{"compound": "CaMgAuIn", "space_group": "Cmc21", "method": "HSE06", "DOS within ~0.2 eV of E_F [states/eV per atom]": 0.337}
{"compound": "Ti6Si2C", "space_group": "P-62m", "method": "MACE-MPA-0 (machine-learned potential)", "Voigt–Reuss–Hill shear modulus [GPa]": 73.25, "Young's modulus (Voigt–Reuss–Hill average) [GPa]": 187.5, "single-crystal elastic constant C11 [GPa]": 212.6, "single-crystal elastic constant C12 [GPa]": 104.2, "single-crystal elastic constant C13 [GPa]": 103.8, "single-crystal elastic constant C33 [GPa]": 228.9}
{"compound": "triclinic B4CuLi6O10", "space_group": "#1", "system": "neutral vacant Li site (VLi) (site 2 of 6), supercell size: 42 atoms", "method": "r²SCAN0", "calculated highest occupied to lowest unoccupied eigenvalue gap [eV]": 2.791, "M_tot per cell [μB]": 1, "maximum local spin moment [μB]": 0.755}
{"compound": "cubic Au2MgMn", "space_group": "#225", "system": "(110) surface plane, slab thickness = 6.8 Å", "method": "r²SCAN", "DOS within ~0.2 eV of E_F [states/eV per atom]": 0.419, "maximum local spin moment [μB]": 4.471}
{"compound": "Au4Ba3", "system": "(010) thin film, slab thickness of about 12 Å", "method": "r²SCAN", "workfunction [eV]": 2.54}
{"compound": "Ga2LaPt", "system": "(001) thin film, around 9 Å in thickness, indices relative to the ordered structure's axes, outermost Ga exchanged for Sn", "method": "HSE06", "workfunction [eV]": 4.34}
{"compound": "Fe2TlS2", "space_group": "I4/mmm", "system": "(100) surface, 7.3 Å film", "method": "GGA-PBEsol", "workfunction [eV]": 4.36}
{"compound": "hexagonal NiPV", "space_group": "#189", "system": "Ni-site Fe (Fe_Ni), substitution level 1/9", "method": "OFR2", "remark": "doubtful: the average over energy may be far from the value at the Fermi level itself, and can even change the other way", "DOS within ~0.4 eV of E_F [states/eV per atom]": 0.918}
{"compound": "tetragonal AgPt2Zn2", "space_group": "#127", "method": "HSEsol", "calculated band gap E_g [eV]": 0.00}
{"compound": "hexagonal FeMn", "space_group": "#187", "system": "Fe-site Cr (CrFe), substitution level 1/18", "method": "AM05", "remark": "doubtful: it includes the strain energy of another functional's geometry", "substitutional energy [eV]": 0.38}
{"compound": "triclinic AlAs2Ga5Sb4", "space_group": "#1", "method": "r²SCAN", "lattice parameter a [Å]": 4.240, "unit-cell parameter b [Å]": 8.470, "c lattice constant [Å]": 9.444, "ρ [g/cm³]": 5.227, "⟨d_NN⟩ [Å]": 2.541, "mean separation ⟨d⟩ between aluminum and its 4 closest neighbors [Å]": 2.607}
{"compound": "CdHgTe2", "space_group": "Cm", "method": "PET-OMAD-S (machine-learned potential)", "atomic volume [Å3/atom]": 34.4}
{"compound": "tetragonal AgAlCd2Te4", "space_group": "#121", "system": "Te-site Sb (SbTe), substitution level 1/16", "method": "LDA", "remark": "doubtful: it includes the strain energy of another functional's geometry", "substitutional energy [eV]": 1.37}
{"compound": "rhombohedral Ge3SeSn2Te4", "space_group": "#160", "system": "(11-20) surface plane, slab thickness = 6.5 Å", "method": "HSE06", "remark": "doubtful: the cell's symmetry or starting geometry may have kept it from a lower structure", "E_vac − E_CBM [eV]": 4.12}
{"compound": "cubic GaLiO8Rh4", "space_group": "#216", "system": "neutral antisite Rh on the Ga sublattice (RhGa), 56 atoms per supercell, pure elements as reference", "method": "HSE06", "remark": "doubtful: it includes the strain energy of another functional's geometry", "energy of formation [eV]": 4.58}
{"compound": "hexagonal CNb2Si", "space_group": "#194", "system": "(11-20) surface plane, slab thickness = 6.4 Å", "method": "r²SCAN+D3(BJ)+SOC", "remark": "doubtful: it includes the strain energy of another functional's geometry", "specific surface energy [J/m^2]": 2.88}
{"compound": "tetragonal InMg2NbRh4", "space_group": "#123", "method": "HSEsol", "DOS within ~0.4 eV of E_F [states/eV per atom]": 0.223}
{"compound": "CoCu2Al4", "space_group": "Cm", "system": "(010) surface, 4.1 Å film", "method": "HISS", "remark": "doubtful", "workfunction [eV]": 4.31}
{"compound": "orthorhombic Au3InSn", "space_group": "#59", "system": "(100) surface plane, slab thickness = 11.1 Å", "method": "PBEsol+D3(BJ)", "workfunction [eV]": 4.25}
{"compound": "D022 Al3Ti", "system": "Al-site Mo (MoAl) (site 2 of 2), substitution level 1/27", "method": "HSEsol", "DOS within ~0.4 eV of E_F [states/eV per atom]": 0.364}
{"compound": "orthorhombic CdF4Ni", "space_group": "#65", "system": "(100) surface plane, slab thickness = 10.4 Å", "method": "GGA-PBEsol", "maximum local spin moment [μB]": 1.673}
{"compound": "tetragonal Pt8Zr", "space_group": "#139", "system": "(110) surface plane, slab thickness = 11.9 Å", "method": "HSE06", "calculated band gap E_g [eV]": 0.00}
{"compound": "tetragonal AsTeU", "space_group": "#129", "method": "HSE12s", "calculated band gap E_g [eV]": 0.00, "expt.": "AsTeU (UGeTe type, I4/mmm): band gap = 0 eV (metallic, no gap)"}
{"compound": "triclinic BiO4Te", "space_group": "#1", "system": "Te-site I (ITe) (3-fold site), substitution level 1/8", "method": "GGA-PBEsol", "substitutional energy [eV]": 3.16}